Calculated properties

Within HISS, a neutral Ni-on-Si antisite (next to 3 Co and 1 Ni) in Hf2CoNiSi2 (R3m) (24-atom cell) is found to have a density of states N(E) averaged over approximately EF ± 0.4 eV of 0.129 states/eV per atom, a spin polarisation in the vicinity of the Fermi level of 56.89 %, a total magnetic moment per cell of 4 Bohr magnetons and a maximum site-projected spin moment of 1.695 Bohr magnetons.
Within HSE06, a substitutional rhenium impurity at the zinc site in chalcopyrite SnZnSb2 (site fraction 1/8) is found to have a theoretical largest gap near EF of 0.346 eV and a theoretical energy of the lowest unoccupied state relative to the highest occupied state of 0.000 eV. Measurements on undoped SnZnSb2 (chalcopyrite, I-42d) find a band gap of 0.4 eV (298 K).
A substitutional antimony impurity at the silicon site (next to 1 Mo, 5 Si and 4 W) in Mo2W2TaSi10 (I4/mmm, #139) (x_Sb = 5%) was studied in PBEsol, where its density of states N(E) averaged over approximately EF ± 0.4 eV equals 0.191 states/eV per atom.
Within r2SCANh, a substitutional carbon impurity at the oxygen site (site 3 of 8) in SiO2 (P1, #1) (site fraction 1/32) (remark: doubtful) is found to have a theoretical largest gap near EF of 4.130 eV. In the lab, undoped SiO2 (amorphous, fused silica) shows a band gap of 8.9 eV.
A slab model of the (11-20) surface of Sn2CuAuPd (~9 Å thick, indexed on the ordered crystal's axes, outermost Sn replaced by Sb) was studied in HSEsol (remark: doubtful), where its work function φ equals 4.7 eV.
Within HSE06, a neutral lanthanum vacancy defect in Y3LaO6 (R3, #146) (supercell size: 70 atoms) is found to have a theoretical largest gap near EF of 3.719 eV, a theoretical energy of the lowest unoccupied state relative to the highest occupied state of 1.937 eV, a total magnetic moment per cell of 3 Bohr magnetons and a maximum site-projected spin moment of 0.736 Bohr magnetons.
Within HSE12s, Hf3Zn2In (P4/mmm) is found to have a V/N of 19 Å3/atom.
Within r2SCAN, FeVTa2 (P4/mmm, #123) is found to have a magnetization M of 0.1 μB/atom.
Within r2SCAN, the BiInCuCo (010) surface (Pmc2_1, #26) (16.4 Å thick film) is found to have a density of states N(E) averaged over approximately EF ± 0.2 eV of 0.739 states/eV per atom.
Within r2SCAN, a substitutional calcium impurity at the cadmium site in CdAs2 (I4_122, #98) (site fraction 1/16) is found to have a substitution energy E_sub of -1.8 eV.
Within SCAN+rVV10, Sc8As3Te3Se (R-3m, #166) is found to have a density of states N(E) averaged over approximately EF ± 0.4 eV of 0.507 states/eV per atom.
Within PBEsol, a substitutional gold impurity at the nickel site (next to 12 Ni) in Cu2Ni3Ru2 (R-3m, #166) (x_Au = 16.7%) (remark: doubtful) is found to have a spin polarisation in the vicinity of the Fermi level of -24.81 % and a total magnetic moment per cell of 1.899 Bohr magnetons.
EuFeO3 (Pnma) was studied in r2SCAN (remark: not the ground state), where its density of states N(E) averaged over approximately EF ± 0.4 eV equals 0.659 states/eV per atom, its spin polarisation in the vicinity of the Fermi level equals 45.98 % and its maximum site-projected spin moment equals 6.159 Bohr magnetons.
Within r2SCAN+D3(BJ), a substitutional oxygen impurity at the boron site (6-fold site) in Ir3ZrB4 (P6_3/m, #176) (site fraction 1/16) is found to have a density of states N(E) averaged over approximately EF ± 0.4 eV of 0.217 states/eV per atom.
Al3Ru6NbTi2 (C2/m, #12) was studied in HSE12, where its density of states N(E) averaged over approximately EF ± 0.4 eV equals 0.502 states/eV per atom.
Ni5FeMn4 (P2/m, #10) was studied in MEAM (force field), where its Debye temperature (elastic) equals 398.1 K.